Calculated properties

Task: estimate the r²SCAN result for an O atom (bonded to 1 In and 2 Zn; 2.79 Å from the defect) at an O vacancy (charge 0; the missing O was bonded to 2 Ga and 1 Zn; nearest metals Ga at 2.1 Å, Ga at 2.4 Å, Zn at 2.6 Å, In at 3.6 Å and In at 3.6 Å) in amorphous InGaZnO4 of low density (4.75 g/cm³) (remark: not checked against measurements; a learned potential made the glass; with the core hole its sign may differ).
Answer: initial-state ΔBE(O 1s) vs. the O mean in the defect-free film 0.01 eV and O 1s binding energy shift in the initial-state approximation, relative to the same atom without the defect 0.25 eV

Task: estimate the r²SCAN result for an O atom (bonded to 2 In and 1 Zn; to 3 In and 1 Zn without the defect; 3.74 Å from the defect) at interstitial H (charge -1; as a hydroxyl; nearest metals Zn at 2.3 Å, In at 2.5 Å, In at 2.6 Å, In at 2.8 Å and In at 2.8 Å) in amorphous In-Zn oxide (In:Zn = 1:1) (remark: not checked against measurements; a learned potential made the glass; metals trap two of the electrons, and in HSE06 such forms are almost never as stable as charge +1; includes a lasting rearrangement of the glass; without the cell's charged background, about 0.2 eV higher per unit of positive charge; with the core hole its sign may differ).
Answer: initial-state ΔBE(O 1s) vs. the O mean in the defect-free film -0.36 eV and O 1s binding energy shift in the initial-state approximation, relative to the same atom without the defect -0.43 eV

Q: What does r²SCAN give for an O atom (bonded to 3 Ga; 3.70 Å from the defect) at an O vacancy holding two H (charge +2; as one H on metal and a hydroxyl; the missing O was bonded to 4 Ga; nearest metals Ga at 1.8 Å, Ga at 2.0 Å, Ga at 2.2 Å, Ga at 2.2 Å and Ga at 3.3 Å) in amorphous In-Ga mixed oxide with a molar In-to-Ga ratio of 1:2 (remark: not checked against measurements; a learned potential made the glass; without the cell's charged background, about 0.2 eV higher per unit of positive charge; with the core hole its sign may differ)?
A: The initial-state ΔBE(O 1s) vs. the O mean in the defect-free film is 0.11 eV and the O 1s binding energy shift in the initial-state approximation, relative to the same atom without the defect is 0.30 eV.

Task: estimate the r²SCAN result for an O atom (bonded to 1 In, 1 Ga and 1 Zn; 2.28 Å from the defect) at interstitial H (charge -1; as a hydroxyl; nearest metals Ga at 2.5 Å, Ga at 2.6 Å, In at 2.8 Å, Ga at 3.1 Å and Ga at 3.1 Å) in amorphous In-Ga-Zn oxide (In:Ga:Zn = 2:1:1) (remark: not checked against measurements; a learned potential made the glass; it may ionize in a larger cell; metals trap two of the electrons, and in HSE06 such forms are almost never as stable as charge +1; includes a lasting rearrangement of the glass; without the cell's charged background, about 0.2 eV higher per unit of positive charge; with the core hole its sign may differ).
Answer: initial-state ΔBE(O 1s) vs. the O mean in the defect-free film 0.15 eV and O 1s binding energy shift in the initial-state approximation, relative to the same atom without the defect 0.03 eV

Task: estimate the r²SCAN result for an O atom (bonded to 2 Ga and 1 Zn; 2.86 Å from the defect) at interstitial H (charge -1; as a hydroxyl; nearest metals Ga at 2.3 Å, Zn at 2.5 Å, Ga at 2.8 Å, Zn at 2.8 Å and Ga at 2.9 Å) in amorphous multicomponent oxide with In, Ga and Zn cations in a mole ratio of 1:3:2 (remark: not checked against measurements; a learned potential made the glass; metals trap two of the electrons, and in HSE06 such forms are almost never as stable as charge +1; without the cell's charged background, about 0.2 eV higher per unit of positive charge; with the core hole its sign may differ).
Answer: initial-state ΔBE(O 1s) vs. the O mean in the defect-free film 0.14 eV and O 1s binding energy shift in the initial-state approximation, relative to the same atom without the defect 0.30 eV

Q: What does r²SCAN give for an O atom (bonded to 1 In and 3 Zn; 2.93 Å from the defect) at an O vacancy (charge 0; the missing O was bonded to 1 In and 3 Zn; nearest metals Zn at 1.7 Å, In at 1.9 Å, Zn at 2.1 Å, Zn at 2.4 Å and Zn at 3.2 Å) in amorphous In-Zn oxide (In:Zn = 1:3) (remark: not checked against measurements; a learned potential made the glass; it may ionize in a larger cell; with the core hole its sign may differ)?
A: The initial-state ΔBE(O 1s) vs. the O mean in the defect-free film is -0.13 eV and the O 1s binding energy shift in the initial-state approximation, relative to the same atom without the defect is 0.01 eV.

Task: estimate the r²SCAN result for an O atom (bonded to 1 In and 3 Zn; 3.79 Å from the defect) at interstitial H (charge -1; as H on metal; nearest metals Ga at 1.5 Å, Ga at 2.3 Å, Zn at 2.5 Å, Zn at 3.0 Å and Ga at 3.1 Å) in amorphous multicomponent oxide with In, Ga and Zn cations in a mole ratio of 1:1:4 (remark: not checked against measurements; a learned potential made the glass; usually not the lowest form at this charge; without the cell's charged background, about 0.2 eV higher per unit of positive charge; with the core hole its sign may differ).
Answer: initial-state ΔBE(O 1s) vs. the O mean in the defect-free film -0.56 eV and O 1s binding energy shift in the initial-state approximation, relative to the same atom without the defect -0.40 eV

Task: estimate the r²SCAN result for an O atom (bonded to 1 Ga and 2 Zn; 2.70 Å from the defect) at an O vacancy (charge 0; the missing O was bonded to 1 In and 3 Zn; nearest metals In at 1.2 Å, Zn at 2.0 Å, Zn at 2.4 Å, Zn at 2.8 Å and Zn at 3.3 Å) in amorphous In-Ga-Zn oxide (In:Ga:Zn = 3:1:1) (remark: not checked against measurements; a learned potential made the glass; with the core hole its sign may differ).
Answer: initial-state ΔBE(O 1s) vs. the O mean in the defect-free film 0.11 eV and O 1s binding energy shift in the initial-state approximation, relative to the same atom without the defect 0.33 eV